First-principles data

Q: What does HSE06 give for VNCl (space group Cmmm) (at 2 GPa)?
A: The calculated band gap is 0.00 eV.

Task: estimate the PBEsol result for MnIrB<sub>2</sub>P<sub>2</sub> (space group P1, triclinic) (at 2 GPa) (remark: doubtful: the cells may differ in a second way, such as a distortion that only some of them made, so their differences needn't come from the stated change).
Answer: longest distance from Ir to its first shell of neighbours 2.148 Å and change in volume -1.409 %

Q: What does LDA give for Sn<sub>2</sub>Ge<sub>5</sub>C (space group R3m, rhombohedral)?
A: The calculated band gap is 0.00 eV.

Task: estimate the LDA result for AuCdIn<sub>8</sub> (space group C222, orthorhombic) (remark: doubtful: it includes the strain energy of another functional's geometry).
Answer: formation energy -0.03 eV per atom

Task: estimate the PBEsol result for Y<sub>3</sub>In<sub>4</sub>AlN<sub>8</sub> (space group C222, orthorhombic) (+3% uniaxial strain along [100]).
Answer: energy relative to the unstrained cell 7.630 meV/atom and uniaxial stress, positive in tension 6.315 GPa

Q: What does HSE06@PBE give for HfGeSi<sub>2</sub>O<sub>8</sub> (space group Imm2, orthorhombic) (-1% biaxial strain in the (001) plane)?
A: The calculated smallest direct gap is 4.633 eV.

Q: What does r2SCAN+rVV10 give for MoSeTe (space group P-6m2, hexagonal)?
A: The electron effective mass is 0.69 electron masses.

Task: estimate the r²SCAN result for a two-dimensional crystal of Sb<sub>4</sub>Se<sub>3</sub>Te<sub>3</sub> (+4.5% biaxial strain in its plane) (remark: doubtful).
Answer: electron affinity 4.73 eV

Q: What does PBEsol give for SbS<sub>2</sub> (space group C2/c, monoclinic) (remark: doubtful: the gap is so narrow that the bands may be inverted)?
A: The hole mass (harmonic mean over directions) is 0.812 m_e.

Q: What does r²SCAN give for InGa<sub>2</sub>AlSb<sub>4</sub> (space group R3m, rhombohedral) (remark: doubtful: it includes the strain energy of another functional's geometry)?
A: The formation energy is -0.21 eV per atom.

Task: estimate the MS2 result for Ga<sub>6</sub>AlP<sub>2</sub>As<sub>5</sub> (space group Cm, monoclinic) (+1% uniaxial strain along [100]).
Answer: calculated smallest direct gap 1.158 eV

Q: What does LDA give for NbWMo2Se8 (space group P3m1) (remark: doubtful: it includes the strain energy of another functional's geometry)?
A: The formation energy is -0.69 eV per atom.